First-principles data

* the gas-phase ion-pair formation e⁻ + Zr(NH2)(NMe2)2 → Zr(NMe2)2⁺ + NH2⁻ + e⁻: PBE0-D3(BJ)//ωB97X-D3(BJ) (remark: not checked against measurements) thermochemical threshold energy at 0 K 9.25 eV
* Ga⁺ production in the gas phase through e⁻ + GaBr → Ga⁺ + Br + 2e⁻: ωB97M-V//ωB97X-D3(BJ) (remark: not checked against measurements) thermochemical threshold energy at 0 K 9.99 eV